Within LAK on r2SCAN geometries, an O atom (bonded to 2 In and 1 Ga; 3.14 Å from the defect) at an O vacancy (charge +2; the missing O was bonded to 1 In, 1 Ga and 1 Zn; nearest metals Zn at 2.1 Å, In at 2.5 Å, Ga at 3.0 Å, Ga at 3.1 Å and Ga at 3.5 Å) in InGaZnO4 quenched into the amorphous state at 270 K ps⁻¹ (remark: such values missed their lab check; a learned potential made the glass) is found to have a quadrupole coupling C_Q of ¹⁷O of 4.16 MHz.